Simulation summary

With r2SCAN, we obtain for KLiTl2O2 [Cm, No. 8] an average of the 3 shortest interatomic distances from the Li site of 2.016 Å.